Simulation summary

crystal, functional, remark, barrier height Φ_Bn [eV], barrier height Φ_Bp [eV]
tungsten diselenide (0001) with a ZrPtGe(001) overlayer, r2SCAN+rVV10 with HSE06 band edges, this method failed a lab check: a barrier's change between two metals on one substrate, 0.45, 0.96
Hf2Ga3/SiGe(001) stack, r2SCAN with HSE06 band edges, this method failed its lab check, 0.57, 0.46